Compound  Symmetry  System  Method  Remark  Relaxation volume (charge -3, Fermi level at the valence band top) [Å³]  Relaxation volume (charge -3, Fermi level at the conduction band bottom) [Å³]  Slope of the formation energy with tensile biaxial strain in the (001) plane (charge -3, Fermi level at the valence band top) [meV/%]  Slope of the formation energy with tensile strain under uniaxial stress along [100] (charge -3, Fermi level at the valence band top) [meV/%]
HZO  Pc, no. 7  Sr-Y pair (Sr_Hf–Y_Hf), ordered phase of the alloy, minimum-energy defect configuration at each q  r2SCAN  the pair may not be bound; not checked against measurements  24.3  18.0  -377  -42